amorphous Si2N2O with 1.7 NH2, 3.4 OH and 3.4 NH per nm², reaction O-H* + MoCl5 → O-MoCl4* + HCl, 1.18 nm² cell, gas at 10 Pa / transition-state theory on r2SCAN+rVV10 (remark: this method missed its lab check on sticking probabilities; includes a surface proton's move; its edge-sharing tetrahedra may be unusually reactive; one patch of a glass that a learned potential made; the products lie above the transition state; the saddle may be that of another motion; the slab has a lower form) / log10 of the net rate per site in s⁻¹, ignoring competing reactions (150 °C) 0.6 / log10 of the net rate per site in s⁻¹, ignoring competing reactions (250 °C) 3.1 / log10 of the net rate per site in s⁻¹, ignoring competing reactions (350 °C) 4.0 / log10 of the net rate per site in s⁻¹, ignoring competing reactions (450 °C) 4.1
pristine (100) surface of TiN, reaction [C8H17O3P]H* + MoCl5 → [C8H17O3P]MoCl4* + HCl at a full inhibitor layer of octylphosphonic acid (bound by OctPO3H2 → PC8H18O3* + ½ H2; 5.0 per nm²), 1.78 nm² cell / r2SCAN+rVV10 (remark: not checked against measurements; a higher saddle may lie on the way) / transition-state energy (relative to the separated reactants) -0.36 eV
a-Al2O3 with a surface OH coverage of 7.2 per nm², reaction O-H* + MoCl5 → O-MoCl4* + HCl at a full inhibitor layer of trimethoxy(phenyl)silane (bound by SiPh(OMe)3 + H* → SiC8H11O2* + CH4O; 1.8 per nm²), 1.11 nm² cell, gas at 10 Pa / transition-state theory on optB88-vdW//r2SCAN+rVV10 (remark: not checked against measurements; one patch of a glass that a learned potential made; the slab has a lower form; with estimated vibrations) / log10 of the rate constant of the reaction from the adsorbed state in s⁻¹ (400 °C) 4.0
amorphous HfO2 with 6.7 OH per nm², (cyclopentadienyl)tris(dimethylamido)zirconium adsorbed on a full inhibitor layer of (dimethylamino)trimethylsilane (bound by SiMe3(NMe2) + H* → SiC3H9* + C2H7N; 2.5 per nm²), less one molecule per cell,, 1.19 nm² cell / r2SCAN+rVV10 (remark: not checked against measurements; one patch of a glass that a learned potential made) / molecular adsorption energy (negative if bound) -1.14 eV
(0001) surface of wurtzite CoO bearing 5.7 bridging OH groups per square nanometre, representing cobalt native oxide, reaction Mo(C6H6)2 → Mo(C6H6)* + C6H6, 1.40 nm² cell / rev-vdW-DF2//r2SCAN+rVV10 (remark: not checked against measurements; a structure isn't fully relaxed; this method nearly closes the oxide's gap) / reaction energy (from the separated reactants to the adsorbed products) -0.79 eV / reaction energy (from the separated reactants to the separated products) -0.88 eV
α-cristobalite SiO2(101) with a surface NH2 density of 4.9 nm⁻², reaction N-H* + MoOCl4 → N-MoCl4(OH)*, 1.63 nm² cell / r2SCAN+rVV10 (remark: other bonds change too; the saddle may be that of another motion; the slab has a lower form; the surface is metastable, as it has a lower form) / Bader charge of the reacting Mo atom at the transition state 2.45 e / Bader charge of the reacting O atom at the transition state -1.00 e
clean tungsten (110) surface, reaction HfCpCl3 → C5H4Cl3Hf* + H* (by C-H scission; HfCpCl3 = trichloro(cyclopentadienyl)hafnium) at a full inhibitor layer of butanethiol (bound by BuSH → C4H9S* + ½ H2; 6.1 per nm²), less one molecule per cell,, 1.48 nm² cell, gas at 10 Pa / transition-state theory on optB88-vdW//r2SCAN+rVV10 (remark: not checked against measurements; the inhibitors move aside, over an unknown barrier; the reference layer relaxed to a lower form; with estimated vibrations) / Arrhenius activation energy of the reaction from the adsorbed state (250 °C) 1.65 eV / log10 of the rate constant of the reaction from the adsorbed state in s⁻¹ (250 °C) -3.7 / log10 of the reverse rate constant in s⁻¹ (250 °C) 1.0 / log10 of the reaction probability per collision (250 °C) -16.2
clean ruthenium (0001) surface, reaction [C3H4F3S]* + Hf(NMe2)4 → NMe2* + [C3H4F3S]Hf(NMe2)3 (Hf(NMe2)4 = tetrakis(dimethylamido)hafnium) at a full inhibitor layer of CF3C2H4SH (bound by CF3C2H4SH → C3H4SF3* + ½ H2; 5.7 per nm²), less one molecule per cell,, 1.57 nm² cell, gas at 10 Pa / transition-state theory on r2SCAN+rVV10 (remark: not checked against measurements; a surface atom is drawn up, over an unknown barrier; from a constrained structure, not a true saddle; the reference layer relaxed to a lower form; with estimated vibrations) / log10 of the prefactor of the reaction from the adsorbed state in s⁻¹ (250 °C) 8.6 / log10 of the rate constant of the reaction from the adsorbed state in s⁻¹ (250 °C) -42.0
clean tantalum (110) surface, reaction Ru(EtCp)2 → Ru(EtCp)* + EtCp* (Ru(EtCp)2 = bis(ethylcyclopentadienyl)ruthenium), 1.23 nm² cell / rev-vdW-DF2//r2SCAN+rVV10 (remark: r2SCAN+rVV10 missed its lab check on barriers; a higher saddle may lie on the way) / transition-state energy (relative to the separated reactants) -3.17 eV
Si(110), with one H on each top Si atom, reaction Si-H* + MoCl5 → Si-MoCl4* + HCl, 1.25 nm² cell, gas at 10 Pa / transition-state theory on r2SCAN+rVV10 (remark: not checked against measurements) / Arrhenius activation energy of desorption of the gaseous product (250 °C) 0.10 eV / log10 of the prefactor of desorption of the gaseous product in s⁻¹ (250 °C) 13.8 / log10 of the rate constant of desorption of the gaseous product in s⁻¹ (250 °C) 12.8
amorphous MoO3 with 4.1 OH per nm² (a model of molybdenum's native oxide), reaction Mo(PhEt)2 → C16H19Mo* + H* (by C-H scission; Mo(PhEt)2 = bis(ethylbenzene)molybdenum), 1.46 nm² cell, gas at 10 Pa / transition-state theory on r2SCAN+rVV10 (remark: this method missed its lab check on sticking probabilities; a higher saddle may lie on the way; a lower path may exist; one patch of a glass that a learned potential made; with estimated vibrations) / log10 of the prefactor of the reaction from the adsorbed state in s⁻¹ (250 °C) 12.6 / log10 of the rate constant of the reaction from the adsorbed state in s⁻¹ (250 °C) -11.1
bare TaN(100) (cubic, distorted), MoO2Cl2 adsorbed on a full inhibitor layer of aniline (bound by aniline → C6H6N* + ½ H2; 3.9 per nm²), 1.54 nm² cell, gas at 10 Pa / transition-state theory on r2SCAN+rVV10 (remark: not checked against measurements; its electronic state is in doubt; the adsorbed precursor is ionized, so this holds only at about one per cell; the ideal slab's distortion is peculiar to this cell; with estimated vibrations) / log10 of the equilibrium fractional coverage by the intact molecule, ignoring reactions (400 °C) -2.2
Si-H/NH-terminated β-Si3N4(0001) (6.0 and 6.0 nm⁻², respectively), reaction N-H* + Ru(dmbd)(CO)3 → N-Ru(CO)3(dmbd·H)* (Ru(dmbd)(CO)3 = tricarbonyl(2,3-dimethylbutadiene)ruthenium), 1.50 nm² cell / rev-vdW-DF2//r2SCAN+rVV10 (remark: r2SCAN+rVV10 missed its lab check on barriers; a lower path may exist) / activation barrier (from the adsorbed state) 3.16 eV / transition-state energy (relative to the separated reactants) 2.62 eV
amorphous WO3 with 4.1 OH per nm² (a model of tungsten's native oxide), carrying the product of O-H* + Ru(dmbd)(CO)3 → O-Ru(CO)3(dmbd·H)*, H2 adsorbed, 1.46 nm² cell, gas at 10 Pa / transition-state theory on HSE06-D3(BJ)//r2SCAN+rVV10 (remark: not checked against measurements; one patch of a glass that a learned potential made) / log10 of the equilibrium fractional coverage by the intact molecule, ignoring reactions (250 °C) -7.3
clean copper (111) surface, full inhibitor layer of dichlorodimethylsilane (bound by SiMe2Cl2 → SiC2H6Cl* + Cl*), 1.48 nm² cell, 2.0 molecules per nm² / optB88-vdW//r2SCAN+rVV10 (remark: r2SCAN+rVV10 missed its lab check on layers' densities and losses; this layer may not form) / mean reaction energy per molecule -0.91 eV
bare Mo(110), (cyclopentadienyl)indium adsorbed on a full inhibitor layer of butanethiol (bound by BuSH → C4H9S* + ½ H2; 5.9 per nm²), less one molecule per cell,, 1.54 nm² cell, gas at 10 Pa / transition-state theory on r2SCAN+rVV10 (remark: not checked against measurements; with estimated vibrations) / log10 of the equilibrium fractional coverage by the intact molecule, ignoring reactions (250 °C) -9.9